Simulation summary

NbVPd2 (space group P4/mmm, no. 123)
functional: DFT-r2SCAN
ε″ (interband, 3 eV): 17
ε″ (interband, 5 eV): 10

tetragonal CuRh2O4
functional: DFT-r2SCAN
⟨μ_spin(Cu)⟩ including induced moments: 0.99 Bohr magnetons

CrRh4Ir (space group Cmmm)
functional: DFT-r2SCAN
Cr 3d electron count per atom (filled states): 4.9
mean energy of the filled chromium 3d states measured from the Fermi level: -2.38 eV
Rh 4d electron count per atom (filled states): 8.2
mean energy of the filled rhodium 4d states measured from the Fermi level: -3.07 eV
Ir 5d electron count per atom (filled states): 7.8
mean energy of the filled iridium 5d states measured from the Fermi level: -3.66 eV

La2RuIn3 (space group P63/mmc)
functional: DFT-r2SCAN
resistivity × MFP, worst axis: 50.6 ×10⁻¹⁶ Ω m²